First-principles data

Mn2Co4Au2N [I4/mmm]; HSE06 (remark: doubtful: it includes the strain energy of another functional's geometry); energy of formation -0.05 eV per atom
Sr4BiP2 [I-42d]; SG4 (remark: doubtful: it includes the strain energy of another functional's geometry); energy of formation -0.90 eV per atom
Sc4HfRu [P4/mmm]; PET-OMAD-S (machine-learned potential); energy of formation -0.20 eV per atom
Nb8RuIr3Co12 [R-3m]; r2SCAN; energy of formation -0.11 eV per atom